Simulation summary

Formula	Method	Remark	Vibrational specific heat (harmonic, T = 100 K) [J/g·K]	Vibrational specific heat (harmonic, T = 150 K) [J/g·K]	Vibrational specific heat (harmonic, T = 200 K) [J/g·K]	Vibrational specific heat (harmonic, T = 250 K) [J/g·K]	Vibrational specific heat (harmonic, T = 300 K) [J/g·K]	Vibrational specific heat (harmonic, T = 400 K) [J/g·K]
a-Al$_{0.72}$Si$_{0.28}$O$_{0.82}$N$_{0.547}$	r²SCAN+rVV10	a learned potential made the glass	0.203	0.370	0.522	0.650	0.754	0.902
amorphous 59SiO$_2$·10.2Al$_2$O$_3$·10.2B$_2$O$_3$·20.5MgO	r²SCAN+rVV10	a learned potential made the glass	0.280	0.443	0.580	0.694	0.789	0.932